{"compound": "intermetallic Rh5Cu3Ga11", "space_group": "R3m", "method": "r²SCAN", "average volume per atom [Å³ per atom]": 14.9}
{"compound": "intermetallic Pt9Al", "space_group": "P-1", "method": "r²SCAN", "average volume per atom [Å³ per atom]": 15.1}